Calculated properties

Task: estimate the r2SCAN+D3(BJ) result for a (11-20)-oriented surface of rhombohedral ZnInPS (space group R3m, #160) (8.0 Å film).
Answer: conduction band minimum below the vacuum level 3.69 eV

Task: estimate the rVV10 result for the neutral Se self-interstitial in monoclinic ZrSe2Br2 (space group C2/m, #12) (30-atom cell).
Answer: calculated widest gap in the density of states around EF 0.517 eV and calculated energy gap between occupied and unoccupied states 0.517 eV

Q: What does MACE-MPA-0 (machine-learned potential) give for tetragonal Hg4Pd5 (space group I4/mmm, #139)?
A: The formation energy per atom is -0.12 eV atom⁻¹.

Q: What does LDA give for a neutral Zr-on-Ag antisite in Zr5Ag (space group P4/mmm) (24-atom cell)?
A: The DOS near EF (about ±0.4 eV) is 1.283 states/eV per atom.

Task: estimate the HSE06 result for Ta2RuSi2 (space group C2/m) (remark: doubtful: it includes the strain energy of another functional's geometry).
Answer: formation energy per atom -0.69 eV atom⁻¹

Task: estimate the vdW-DF2 result for a (100)-oriented surface of tetragonal LaIrRhSnP (space group P4/nmm, #129) (8.2 Å film).
Answer: DOS near EF (about ±0.2 eV) 0.661 states/eV per atom

Q: What does PET-OMat-S+D3(BJ) (machine-learned potential) give for a Ge dopant on an Ag site (site 1 of 2) in orthorhombic Ag3PS4 (space group Pmn2_1, #31) (1 in 12)?
A: The ΔE_sub is 0.73 eV.

Task: estimate the SOGGA11 result for Ba substituting for Sr (next to 6 P and 8 Pd) in Sr2Pd3P3 (space group Immm) (1 in 8).
Answer: DOS near EF (about ±0.4 eV) 0.410 states/eV per atom